Simulation summary

MoNbTaV (space group Imm2) was studied in r²SCAN, where its interband imaginary permittivity ε″ at 0.5 eV equals 86, its interband imaginary permittivity ε″ at 0.75 eV equals 65, its interband imaginary permittivity ε″ at 1 eV equals 49, its interband imaginary permittivity ε″ at 1.25 eV equals 38, its interband imaginary permittivity ε″ at 1.5 eV equals 28 and its interband imaginary permittivity ε″ at 2 eV equals 24.
SrCaAl2 (space group Cmcm) was studied in r²SCAN, where its formation energy per atom equals -0.22 eV/atom.
C20H13ClO2S (space group P-1) was studied in r²SCAN+rVV10, where its mean atomic volume equals 10.2 A^3/atom.
Sc6SiP2Te3 (space group C2/m) was studied in r²SCAN, where its formation energy per atom equals -1.42 eV/atom.
Cr3Fe3GeAs2 (space group P-62m) was studied in r²SCAN, where its G equals 61.3 GPa, its elastic modulus equals 150 GPa, its Poisson coefficient equals 0.22, its crystallographic density Dx equals 7.08 g cm⁻³, its bulk modulus under hydrostatic loading equals 89.0 GPa and its A^U equals 0.02.
Cu3Ga (space group I4/mmm) was studied in r²SCAN, where its unscreened Drude plasma frequency ħω_p equals 9.22 eV, its Q_LSP (−ε′/ε″) at 633 nm equals 1.8, its solar absorptance of an opaque sample equals 20 %, its visible light transmittance of a 10 nm film equals 42 % and its absorptive part ε2 of the interband dielectric function averaged from 800 to 2500 nm equals 6.0.
As12Ru4Y (space group Im-3) was studied in r²SCAN, where its average net Bader charge per Y atom equals 1.86 e, its average net Bader charge per Ru atom equals -0.08 e and its average net Bader charge per As atom equals -0.13 e.
Within r²SCAN, CsAu(IO3)4 (space group C2) is found to have an elastic constant C46 of -0.4 GPa.